Calculated properties

| formula | space group | system | theory | remark | result |
|---|---|---|---|---|---|
| polar orthorhombic (Pca21) HfO2 with 50% Zr on the cation sites, the dopants filling adjacent cation planes in turn, normal to the b axis | - | stress-free, Hf16Zr16O64 cell | LDA | - | a-axis lattice constant 5.197 angstrom; lattice parameter b 4.997 angstrom; lattice constant c 5.014 angstrom |
| tBuCOOH adsorbed on amorphous SiO2 with 2.1 OSiMe3 and 2.1 OH per nm² | - | coverage 0.69 per nm², intact | r2SCAN+rVV10 | not checked against measurements; distant slab atoms move, so it may depend on the cell's size; one small patch, and a learned potential made the glass; the surface is metastable, as it has a lower form; at best metastable, as a reacted form is lower in r2SCAN+rVV10 | binding energy to the surface (negative if bound) -0.86 eV |
| gaseous LaH2(NH2)⁻ | - | doublet, anion of: amidodihydridolanthanum | ωB97X-D3(BJ) | - | charge on the La atom from Hirshfeld population analysis (HPA) 0.01 e; Hirshfeld partial charge of each terminal H ligand at the La center -0.32 e; sum of Hirshfeld atomic charges in the amido ligand -0.36 e; net Hirshfeld spin population at the La site 0.97; Hirshfeld ρs per terminal H at the central La 0.01; amido ligand spin population (Hirshfeld) 0.01 |
| (201) PdAl surface | P213, No. 198 | outer planes as cut: Pd/Al/Al/Al at depths of 0.0/0.2/0.5/0.9 Å | optB88-vdW//rev-vdW-DF2 | not checked against measurements | work function Φ 4.30 eV |
| one Sr atom on free-standing pristine monolayer 1T-SnS2 | - | - | RPBE on r2SCAN+rVV10 geometries | not checked against measurements | penetration barrier through the sheet from the most stable site 2.05 eV |
| cubic Y2O3 | Ia-3 | Ru on Y's site, on the 8a site with 6 O neighbours at a mean 2.28 Å | HSE | - | dNN(Ru–O) at q = -3 2.18 angstrom; Ru dopant offset from the lattice site at q = -3 1.11 angstrom; dNN(Ru–O) at q = -4 2.06 angstrom; Ru dopant offset from the lattice site at q = -4 1.33 angstrom |
| InGaZnO4 (amorphous, low density, 4.75 g/cm³) | - | O atom (bonded to 3 In and 1 Ga; 2.87 Å from the defect) at interstitial H (charge +1; as a hydroxyl; nearest metals Zn at 2.5 Å, In at 2.6 Å, Zn at 2.6 Å, In at 2.8 Å and In at 3.0 Å) | r²SCAN | not checked against measurements; a learned potential made the glass; without the cell's charged background, about 0.2 eV higher per unit of positive charge; with the core hole its sign may differ | O 1s XPS binding energy shift (initial-state approximation) referenced to the mean of all O sites in the defect-free film 0.14 eV; initial-state oxygen 1s core-electron binding energy minus that of the same atom without the defect 0.15 eV |
| acid ionization [Zn(C2H6O7P2)(H2O)4](aq) ⇌ H⁺(aq) + [Zn(C2H5O7P2)(H2O)4]⁻(aq) | - | ligand, in any protonation state: 1-hydroxyethane-1,1-diphosphonate | PBE0-D3(BJ)/SMD//B3LYP-D4 with 12 explicit outer waters | the same calculation in ωB97M-V/SMD missed its lab check; the method's mean absolute error on like measurements is 2.2 log units | pKa value at 25 °C -0.7 |
| HfB2 | P6/mmm, No. 191 | vacancy-mediated Ru diffusion, on Hf's site, paired with a vacancy of Hf | PBEsol on r2SCAN geometries | the same calculation in r2SCAN missed its lab check; may not be converged with the cell's size; a lower path may be missing | extrinsic diffusion activation energy (fixed vacancy concentration) 5.03 eV |
| monolayer BN on a polar monolayer of CuBiP2Se6 | - | √7×√7 on 1×1 cells, rotated by 19°, the polar layer strained to fit, the polar layer's dipole towards BN, which lies on its side with the Cu | HSE06 on r2SCAN+rVV10 geometries | not checked against measurements | valence band maximum relative to the vacuum above (at 0.50 of the way from Γ to M in the supercell's folded zone) -5.924 eV; contribution of layer 1 from the bottom to the valence band maximum 100 %; contribution of layer 2 from the bottom to the valence band maximum 0.00 %; vacuum-aligned CBM (top-surface vacuum, supercell Γ) -3.729 eV; projected weight of the lowest-energy conduction band state on layer 1 from the bottom 100 %; projected weight of the lowest-energy conduction band state on layer 2 from the bottom 0.00 % |
| gas-phase dissociation BH(NEt2) → BH + NEt2 | - | - | CCSD(T)//ωB97X-D3(BJ) | not checked against measurements | bond dissociation energy (BDE) at 0 K 4.50 eV |
| isolated neutral Ta–Bi atom pair | - | lowest electronic state found, spin-unrestricted | scalar-relativistic r2SCAN | - | ⟨S^2⟩ at 1.6 Å separation 2.57; ⟨S^2⟩ at 1.8 Å separation 2.01; ⟨S^2⟩ at 2 Å separation 2.01; ⟨S^2⟩ at 2.2 Å separation 2.04; ⟨S^2⟩ at 2.4 Å separation 2.17 |
| gaseous ZrPhCl2 | - | name: dichloro(phenyl)zirconium | ωB97M-V//ωB97X-D3(BJ) | not checked against measurements | adiabatic ionization energy (rearranged cation) 6.70 eV |
| rutile SnO2 | P42/mnm, No. 136 | N substitutional on O (NO), charge 0, spin 1/2, about C2v symmetry, nucleus: O with 3 Sn at 2.06 to 2.07 Å, 2.93 Å from the atom with the most spin, mean of 4 alike, the higher in isotropic coupling's size of 2 such | r2SCAN on HSE06 geometries | in a test radical the isotropic part was over 25% off the all-electron value | a_iso(¹⁷O) -2.95 MHz; ¹⁷O axial hyperfine parameter b with A∥ = a + 2b -2.84 MHz |
| gaseous SiH(NHtBu)⁺ | - | doublet, cation of: (tert-butylamido)hydridosilicon | ωB97X-D3(BJ) | - | zero-point energy correction 3.995 eV |
| SiI4* dissociation to SiI3* + I* on Si-terminated IrSi(011) (cell axes ordered b < a < c) | - | - | RPBE//rev-vdW-DF2 | it probably has a faster way to split; an earlier saddle may be higher; a reactant or product has no intact minimum | Ea,app (from the gas-phase reactant) -0.11 eV |